DFT results

SrMgCuZn [R3m]
functional: MACE-MPA-0 (machine-learned potential)
VRH shear modulus G: 15.32 GPa
polycrystalline Young's modulus (Hill): 39.39 GPa
C11: 64.33 GPa
C12: 33.16 GPa
C13: 13.64 GPa
C33: 40.71 GPa

Zr4Nb4SnGe3 [Amm2]
functional: PET-OMat-S (machine-learned potential)
VRH shear modulus G: 56.05 GPa
polycrystalline Young's modulus (Hill): 147.9 GPa
frequency of the highest optical mode at Γ in the computed cell: 273.9 cm⁻¹
ν_VRH: 0.319
polycrystalline P-wave velocity: 5.267 km s⁻¹
transverse elastic wave velocity in the polycrystal: 2.714 km s⁻¹

CaLa2Zn [P4mm]
functional: PET-MAD-S 1.6 (machine-learned potential)
VRH shear modulus G: 13.34 GPa
polycrystalline Young's modulus (Hill): 33.96 GPa
C11: 40.79 GPa
C12: 14.51 GPa
C13: 20.30 GPa
C33: 32.95 GPa

CdHgZn2S4 [R3m]
functional: SevenNet-0 (machine-learned potential)
VRH shear modulus G: 19.18 GPa
polycrystalline Young's modulus (Hill): 51.86 GPa
C11: 87.89 GPa
C12: 44.52 GPa
C13: 39.35 GPa
C33: 103.7 GPa

LiTaOsPb [F-43m]
functional: PET-OMat-S (machine-learned potential)
VRH shear modulus G: 64.91 GPa
polycrystalline Young's modulus (Hill): 171.8 GPa
C11: 224.4 GPa
C12: 131.3 GPa
C44: 81.07 GPa
ν_VRH: 0.324

RhPtAl2 [Fm-3m]
functional: SevenNet-0 (machine-learned potential)
remark: doubtful: the cell is unstable against strain in DFT
VRH shear modulus G: 21.13 GPa
polycrystalline Young's modulus (Hill): 61.12 GPa
ν_VRH: 0.446
polycrystalline P-wave velocity: 4.571 km s⁻¹
transverse elastic wave velocity in the polycrystal: 1.427 km s⁻¹
Θ_D (elastic): 200.4 K

Ba2SbAsO7 [Imma]
functional: SevenNet-l3i5 (machine-learned potential)
VRH shear modulus G: 72.25 GPa
polycrystalline Young's modulus (Hill): 180.8 GPa
frequency of the highest optical mode at Γ in the computed cell: 712.5 cm⁻¹
ν_VRH: 0.251
polycrystalline P-wave velocity: 5.986 km s⁻¹
transverse elastic wave velocity in the polycrystal: 3.451 km s⁻¹

CsVTe3 [C2221]
functional: PET-OMat-S (machine-learned potential)
VRH shear modulus G: 7.84 GPa
polycrystalline Young's modulus (Hill): 19.59 GPa
ν_VRH: 0.249
polycrystalline P-wave velocity: 2.153 km s⁻¹
transverse elastic wave velocity in the polycrystal: 1.244 km s⁻¹
Θ_D (elastic): 123.2 K

TiZnAl2 [I4/mmm]
functional: SevenNet-l3i5 (machine-learned potential)
VRH shear modulus G: 36.71 GPa
polycrystalline Young's modulus (Hill): 98.16 GPa
C11: 141.0 GPa
C12: 120.0 GPa
C13: 56.29 GPa
C33: 161.7 GPa

HfZr2ScGa4Sb4 [Imm2]
functional: PET-OMAD-S (machine-learned potential)
VRH shear modulus G: 29.99 GPa
polycrystalline Young's modulus (Hill): 80.39 GPa
frequency of the highest optical mode at Γ in the computed cell: 244.2 cm⁻¹
energy of mixing ΔE_mix (reference states: HfSc3Ga4Sb4 and HfZr3Ga4Sb4, both in space group I4mm): 20.59 meV per atom
ν_VRH: 0.340
polycrystalline P-wave velocity: 4.008 km s⁻¹

Ta2Nb2Co4Si3Ge [I-42m]
functional: PET-OMat-S (machine-learned potential)
VRH shear modulus G: 95.65 GPa
polycrystalline Young's modulus (Hill): 246.9 GPa
frequency of the highest optical mode at Γ in the computed cell: 350.8 cm⁻¹
energy of mixing ΔE_mix (reference states: TaNbCo2Si2 and TaNbCo2Ge2, both in space group P-4m2): -0.693 meV per atom
ν_VRH: 0.291
polycrystalline P-wave velocity: 6.131 km s⁻¹

TiV2TaC4 [R3m]
functional: PET-OMat-S (machine-learned potential)
VRH shear modulus G: 184.8 GPa
polycrystalline Young's modulus (Hill): 453.0 GPa
C11: 515.4 GPa
C12: 146.2 GPa
C13: 166.7 GPa
C33: 485.4 GPa

ZnHg3Se4 [Cm]
functional: PBEsol
VRH shear modulus G: 16.07 GPa
polycrystalline Young's modulus (Hill): 43.71 GPa
frequency of the highest optical mode at Γ in the computed cell: 193.4 cm⁻¹
energy of mixing ΔE_mix (reference states: ZnSe and HgSe, both in space group P63mc): 17.18 meV per atom
ν_VRH: 0.360
polycrystalline P-wave velocity: 3.123 km s⁻¹

RbMg4P2Bi [P4/mmm]
functional: PET-OMat-S (machine-learned potential)
VRH shear modulus G: 8.39 GPa
polycrystalline Young's modulus (Hill): 22.62 GPa
C11: 69.08 GPa
C12: 13.37 GPa
C13: 8.77 GPa
C33: 35.45 GPa

CsSnO6I [P312]
functional: PBEsol
VRH shear modulus G: 21.44 GPa
polycrystalline Young's modulus (Hill): 56.17 GPa
C11: 135.1 GPa
C12: 71.05 GPa
C13: 16.93 GPa

SrZnOTe [P63mc]
functional: MACE-MPA-0 (machine-learned potential)
VRH shear modulus G: 20.44 GPa
polycrystalline Young's modulus (Hill): 52.78 GPa
C11: 82.51 GPa
C12: 33.72 GPa
C13: 22.82 GPa
C33: 62.29 GPa